Simulation summary

Task: estimate the r2SCAN-D4//ωB97X-D3(BJ) result for gaseous AlH2 (name: aluminium dihydride).
Answer: adiabatic ionization energy 7.28 eV

Task: estimate the r2SCAN+rVV10 result for MoO2Cl2 adsorbed on a full inhibitor layer of ethanol (bound by EtOH → C2H5O* + ½ H2; 6.7 per nm²) on bare TiN(100) (1.78 nm² cell) (remark: its electronic state is in doubt; the adsorbed precursor is ionized, so this holds only at about one per cell).
Answer: d_min(Cl_molecule–H_inhibitor) 2.78 angstrom, height of the precursor Mo atom above the topmost heavy atom of the undisturbed layer 2.6 angstrom and Bader charge of the adsorbate -0.43 e

Task: estimate the RPBE//rev-vdW-DF2 result for the conversion of adsorbed CCHCHCHCHC and adsorbed oxygen into adsorbed CCHCHCCHC and adsorbed OH on Ru(10-11) (remark: not checked against measurements).
Answer: ΔE_r (each adsorbed species calculated separately) 0.14 eV

Task: estimate the r²SCAN result for an In atom (neighbours O at 2.09, 2.12, 2.13, 2.22, 2.41 and 2.56 Å; nearest metal Zn at 3.19 Å; 3.37 Å from the defect) at an O vacancy (charge +2; the missing O was bonded to 1 In, 1 Ga and 2 Zn; nearest metals Zn at 1.6 Å, In at 2.3 Å, Zn at 2.3 Å, Ga at 2.7 Å and In at 3.4 Å) in a-InGaZnO4 (cooling rate 270 K/ps) (remark: such values missed their lab check, which had only other elements; a learned potential made the glass).
Answer: C_Q (e²qQ/h) of ¹¹⁵In -187 MHz and electric field gradient asymmetry parameter 0.76